How well do first-principles methods describe BaZnFe6O11 (R-3m)?

Net moment: calculated: r2SCAN+U 0.526 μB/atom | lab: 0.484 μB (saturation moment per atom, Y-type, 0 K)
Density: calculated: r2SCAN+U 5.43 g/cm³ | lab: 5.46 g/cm³ (Y-type hexaferrite (Zn2Y), single crystal); 5.4 g/cm³ (Y-type hexaferrite, X-ray density)